DFT results

dehydrated amorphous SiO2 with strained, exposed Si sites and 1.4 free OH/nm², Si atom (in F3Si; bonded to 3 F, and to O of the surface) of reacted SiF4 (split into F3Si (on O) and F (on Si)), coverage = 0.69/nm2 by PBEsol ΔSCF on r2SCAN+rVV10 geometries (remark: its lab check passed, but had no case like this; one small patch, and a learned potential made the glass; the surface is metastable, as it has a lower form; other products may be lower) => silicon 2p3/2 ionisation energy referred to the adsorbate-free surface's vacuum level after calibration against a single measured line 110.22 eV, Si 2p3/2 chemical shift referenced to the substrate's own Si 2p3/2 line 1.65 eV
Si(100)-(2×1), with one F on each dimer atom, surface Si atom (bonded to 3 Si, and to Cl of the adsorbate; 1.5 Å below the adsorbate-free surface's top heavy atom) beside reacted SiHCl3 (split into Cl2FHSi (with F from the slab, with no bond to the surface) and Cl (on Si)), coverage 0.85 per nm² by PBEsol ΔSCF on r2SCAN+rVV10 geometries (remark: its lab check passed, but had no case like this; other products may be lower) => silicon 2p3/2 ionisation energy referred to the adsorbate-free surface's vacuum level after calibration against a single measured line 106.38 eV, Si 2p3/2 chemical shift referenced to the substrate's own Si 2p3/2 line 0.74 eV